Simulation summary

We ran LDA (VWN) on ordered Mg0.75Zn0.25O [Pm-3m] (remark: doubtful: it includes the strain energy of another functional's geometry) and found that its ΔE_mix vs. Fm-3m MgO and Fm-3m ZnO is -6.306 meV per atom.

We ran GGA-PBE on NaInSe2 [R-3m] and found that its theoretical Eg (direct) is 1.327 eV.